Simulation summary

Compound  Space group  Functional  Result
Ir6PtB3  R3m  r²SCAN  atomic volume 12 A^3/atom
Ta5B4C2  Immm  GGA-PBE  total magnetic moment per atom 0.0 μB/atom